Simulation summary

formula, space group, system, functional, surface formation energy [J/m²]
tetragonal RhPd4Zn5, P4/mmm, "(101) surface plane, thickness t = 11.9 Å", PET-OMAD-S (machine-learned potential), 1.9
BaMg2Au, Cmcm, "(001) surface, 12.6 Å film", DFT-PBEsol, 0.7